Compound; System; Method; Shortest bond length from Zn to the ligand's carboxyl O [Å]; Longest bond length from Zn to the ligand's carboxyl O [Å]; Bond length from Zn to the ligand's alcohol OH [Å]; Shortest bond length from Zn to water [Å]; Longest bond length from Zn to water [Å]
aqueous [Zn(C6H5O7)(H2O)3]⁻; "octahedral, singlet, ligand bound by 1 alcohol OH and 2 carboxyl O, protonated at coordinated alcohol O; ligand, in any protonation state: citrate"; B3LYP-D4/C-PCM with no outer waters; 2.059; 2.076; 2.124; 2.130; 2.156